Simulation summary

In3GaSe3S, sheet / HISS / ionisation energy 6.79 eV
orthorhombic Ga2 Te5 (#36), sheet, 2 layers thick / PBEsol+D3 (remark: doubtful) / ionisation energy 4.74 eV
orthorhombic Cl1 K1 O1 Rb2 (#63), (110) surface plane, 15.8 Å slab / optPBE-vdW / ionisation energy 2.39 eV
monoclinic Be1 Li1 N1 (#14), (001) surface plane, 4.7 Å slab / N12 / ionisation energy 4.68 eV
I1 Sc1 Te1, sheet / GGA-PBEsol / ionisation energy 5.13 eV
monoclinic Ag2 O3 Te1 (#14), (001) surface plane, 7.2 Å slab / MS1 / ionisation energy 4.79 eV
Hf2 Pt1 Se10 Sn2, sheet / mTASK / ionisation energy 6.06 eV
monoclinic Ni4 O5 Zn1 (#12), (100) surface plane, 4.3 Å slab / HSE (remark: not the ground state; doubtful) / ionisation energy 7.58 eV
CsNaZnS2, (001) film, about 8 Å thick (on the ordered crystal's own axes), with Te for the outermost S / PBEsol+D3(BJ) / ionisation energy 4.79 eV
Cs2RbScF6 (Fm-3m), (110) surface, 9.9 Å film / GGA-PBEsol / ionisation energy 7.23 eV
TlCO2H, (001) film, thickness ≈ 9 Å, Se substituted for the outermost O / HISS / ionisation energy 6.47 eV
monoclinic Ga1 O5 Sr1 Ta1 (#15), (110) surface plane, 10.4 Å slab / GGA-PBEsol / ionisation energy 5.93 eV
HfTeSe4 (P2/m), sheet, 4 layers / HSE06+D3(BJ) / ionisation energy 5.82 eV
orthorhombic Al1 Ga1 N5 Sc3 (#44), (010) surface plane, 6.6 Å slab / GGA-PBEsol / ionisation energy 4.10 eV
tetragonal Mg1 Rb1 Sb1 (#129), (100) surface plane, 7.3 Å slab / r2SCAN+D3(BJ) / ionisation energy 3.59 eV
monoclinic As3 Ga5 P1 Sb1 (#8), (010) surface plane, 4.0 Å slab / r²SCAN / ionisation energy 5.41 eV
YbF3, (010) film, about 10 Å thick, with H for the outermost F / GGA-PBEsol (remark: 4f levels left out) / ionisation energy 6.79 eV
monoclinic Hf1 Mg3 N6 Ti2 (#12), (010) surface plane, 4.6 Å slab / HSEsol / ionisation energy 4.68 eV
hexagonal Bi1 Cu1 Sr1 (#194), (11-20) surface plane, 9.2 Å slab / LDA / ionisation energy 3.89 eV
PbFCl-type HoSF, (100) surface plane, 3.7 Å slab / r²SCAN / ionisation energy 6.64 eV
SnGeTe2 (Pmc21), sheet, 3 layers / MGGAC (remark: doubtful) / ionisation energy 4.03 eV
hexagonal Li1 P1 Sr1 (#187), (11-20) surface plane, 6.4 Å slab / TASK / ionisation energy 2.81 eV
trigonal Na3InCl6 (P-31c), (0001) surface, 6.2 Å film / HSE12s / ionisation energy 7.95 eV
monoclinic Hf1 O6 V2 (#12), (110) surface plane, 9.7 Å slab / r²SCAN / ionisation energy 5.25 eV
anti-CdCl2-type Cs2O, (11-20) surface plane, 8.3 Å slab / LDA / ionisation energy 2.41 eV
monoclinic Cd2 Mg2 S1 Te3 (#8), (010) surface plane, 6.7 Å slab / HSE / ionisation energy 6.05 eV
In4 S1 Se3, sheet / r²SCAN (remark: doubtful) / ionisation energy 6.33 eV
CdSnO3 (Pnma), (100) surface, 11.2 Å film / GGA-PBEsol / ionisation energy 6.47 eV
trigonal C4 Si1 Ta1 Zr2 (#156), (11-20) surface plane, 6.8 Å slab / HSE / ionisation energy 3.51 eV
orthorhombic O4 Pt1 Sn1 (#65), (100) surface plane, 9.8 Å slab / HSEsol / ionisation energy 8.03 eV
PbO (P63mc), sheet, 2 layers / HISS (remark: doubtful) / ionisation energy 5.27 eV
Cs2K2HgSb2 (R-3m), (11-20) surface, 6.1 Å film / HISS / ionisation energy 2.70 eV